Simulation summary

Compound & Symmetry & Case & Method & Remark & Result \\
\hline
Hf3CN2 & Immm, orthorhombic & - & RPBE & - & DFT (RPBE) adsorption energy for N* 0.13 eV \\
Dy5BS4 & I4/m, tetragonal & (001) surface & RPBE & - & DFT (RPBE) adsorption energy for N* -1.43 eV \\
YIrCd2 & Cmcm, orthorhombic & - & RPBE & +0.59 eV on another face & DFT (RPBE) adsorption energy for N* 0.01 eV \\
YFe2B2 & I4/mmm, tetragonal & (001) surface & RPBE & - & DFT (RPBE) adsorption energy for N* -0.72 eV \\
BaSrSb3 & Pnna, orthorhombic & (101) surface & RPBE & - & DFT (RPBE) adsorption energy for N* 0.83 eV \\
Sr3GaO & Pm-3m & (100) surface & RPBE & - & DFT (RPBE) adsorption energy for N* -0.77 eV \\
Y5GeTe4 & I4/m, tetragonal & (001) surface & RPBE & - & DFT (RPBE) adsorption energy for N* -0.37 eV \\
SmCoSi2 & Cmcm, orthorhombic & (110) surface & RPBE & - & DFT (RPBE) adsorption energy for N* -0.63 eV \\
WMoSi4 & P4/mmm & (110) surface & RPBE & - & DFT (RPBE) adsorption energy for N* -0.98 eV \\
Sc5GaS4 & I4/m, tetragonal & - & RPBE & - & DFT (RPBE) adsorption energy for N* -0.09 eV \\
Hf2Cu2Ga3 & Cmmm, orthorhombic & (010) surface & RPBE & - & DFT (RPBE) adsorption energy for N* -1.33 eV \\
antiperovskite Pr3InN & Pm-3m, cubic & (100) surface & RPBE & - & DFT (RPBE) adsorption energy for N* -1.36 eV \\
Zr3O & P6322 & (11-21) surface & RPBE & - & DFT (RPBE) adsorption energy for N* -3.34 eV \\
La4Ir2Cl & R-3m, rhombohedral & (0001) surface & RPBE & - & DFT (RPBE) adsorption energy for N* -0.65 eV \\
Ta3GeC & Cmcm, orthorhombic & (130) surface & RPBE & - & DFT (RPBE) adsorption energy for N* -1.54 eV \\
Tb2Co2Al & Immm & (001) surface & RPBE & - & DFT (RPBE) adsorption energy for N* -1.47 eV \\
ScZr2N2 & Immm, orthorhombic & (103) surface & RPBE & - & DFT (RPBE) adsorption energy for N* -3.45 eV \\
La3ZnO & Imma & (101) surface & RPBE & - & DFT (RPBE) adsorption energy for N* -2.11 eV \\
antiperovskite Nd3InN & Pm-3m, cubic & (100) surface, slab: large & RPBE & - & DFT (RPBE) adsorption energy for N* -1.98 eV \\
alpha-Sr2VO4 & I4/mmm, tetragonal & (001) surface, slab: large & RPBE & - & DFT (RPBE) adsorption energy for N* 3.02 eV \\
Zr3InN & Pm-3m & (100) surface & RPBE & - & DFT (RPBE) adsorption energy for N* -3.46 eV \\
Nb3SiC & Cmcm, orthorhombic & (130) surface & RPBE & - & DFT (RPBE) adsorption energy for N* -1.48 eV \\
LaRh3Sb2 & C2/m, monoclinic & (100) surface, slab: large & RPBE & - & DFT (RPBE) adsorption energy for N* 0.29 eV; DFT (RPBE) adsorption energy for O* -0.86 eV; difference in energy of adsorption (N minus O) at the GGA-RPBE level 1.156 eV \\
CaZn2Ga & Amm2, orthorhombic & (001) surface & RPBE & relaxed again to a volume 9% larger than its try's & DFT (RPBE) adsorption energy for N* -0.51 eV \\